DFT results

MgNiTi(PO4)3 in R3c was studied in r2SCAN+U, where its states at the Fermi level per eV per atom of its element (Ni 3d) equals 0.36, its states at the Fermi level per eV per atom of its element (Ti 3d) equals 0.004, its states at the Fermi level per eV per atom of its element (P 3p) equals 0.004 and its states at the Fermi level per eV per atom of its element (O 2p) equals 0.10.
Ni5Ge2 in No. 185 was studied in DFT-r2SCAN, where its formation energy equals -0.24 eV/atom.
HfZrCoAs in No. 11 was studied in DFT-r2SCAN, where its magnetic moment equals 0.00 μB/atom.
Ba2Au7Ge in No. 115 was studied in DFT-r2SCAN, where its wavelength (dip in reflectance) equals 740 nm and its reflectance (dip in reflectance) equals 53 %.
TiRuSb in No. 62 was studied in DFT-r2SCAN, where its states at Fermi level with spin-orbit coupling equals 0.66 per eV per atom.
Y5Zn2In in No. 140 was studied in DFT-r2SCAN, where its resistivity times mean free path along worst axis equals 35.1 ×10⁻¹⁶ Ω m² and its spin polarisation of current equals -17 %.
CdTeF6 in R-3 was studied in DFT-r2SCAN, where its electron density of states mass equals 2.0 m_e, its effective density of conduction states at 300 K equals 7.3e+19 per cm³, its distance to the next conduction band equals 1.32 eV, its hole mass equals 1.7 m_e, its hole density of states mass equals 4.8 m_e and its effective density of valence states at 300 K equals 2.6e+20 per cm³.
Within DFT-r2SCAN, Pt3In2Si in Cmcm is found to have a field gradient Vzz (In) of -11.3 ×10²¹ V/m², a field gradient's asymmetry (In) of 0.01, a quadrupole coupling size (In) of 210 MHz, a highest NQR line (In) of 35.0 MHz, a field gradient Vzz (Si) of 2.55 ×10²¹ V/m² and a field gradient's asymmetry (Si) of 0.41.
Within DFT-r2SCAN, ZnInGa in No. 12 is found to have a quadrupole coupling size (In) of 170 MHz, a highest NQR line (In) of 26.2 MHz, a field gradient Vzz (Ga) of -0.94 ×10²¹ V/m², a field gradient's asymmetry (Ga) of 0.77, a quadrupole coupling size (Ga) of 3.89 MHz and a highest NQR line (Ga) of 2.13 MHz.
Rb2NaAlAs2 in No. 72 was studied in r2SCAN+rVV10, where its electron density of states mass equals 0.18 m_e, its effective density of conduction states at 300 K equals 1.9e+18 per cm³, its distance to the next conduction band equals 0.62 eV, its hole mass equals 2.0 m_e, its hole density of states mass equals 4.2 m_e and its effective density of valence states at 300 K equals 2.2e+20 per cm³.
Within DFT-HSE06, PbCu2(SeO3)3 in No. 2 is found to have a calculated least direct gap of 3.42 eV and a calculated band gap with spin-orbit coupling of 3.34 eV.
BaAlSn2 in Cmcm was studied in DFT-r2SCAN, where its electrons per atom (filled shells, Ba 5p) equals 6.0, its band centre from the Fermi level (filled shells, Ba 5p) equals -14.15 eV, its electrons per atom (filled shells, Al 3p) equals 2.3, its band centre from the Fermi level (filled shells, Al 3p) equals -3.73 eV, its electrons per atom (filled shells, Sn 5s) equals 1.5 and its band centre from the Fermi level (filled shells, Sn 5s) equals -7.42 eV.
Within DFT-r2SCAN, Hf4PdPt3 in No. 6 is found to have a bulk modulus of 182 GPa.
C9H4ClErN2O8 in P-1 was studied in r2SCAN+rVV10, where its hole mass (along a) equals 5.2 m_e and its hole mass (at 12° from the normal to the ab plane) equals 30 m_e.
Within r2SCAN+rVV10, Cs3Er2Br9 in No. 167 is found to have a hole mass (in the ab plane) of 1.8 m_e and a hole mass (along c) of 2.3 m_e.
Within DFT-r2SCAN, TaAl28 in No. 217 is found to have a formation energy of 0.05 eV/atom.